Q: What does HSE06 give for the (112̄0) surface plane of Li₃CuCl₄ [R3m, #160] (3.8 Å film)?
A: The calculated E_gap is 5.03 eV.

Task: estimate the r²SCAN+D3(BJ)-ATM result for rhodium replacing magnesium (Rh_{Mg}) in ringwoodite (dimagnesium silicate) (1 in 8).
Answer: substitutional energy 6.02 eV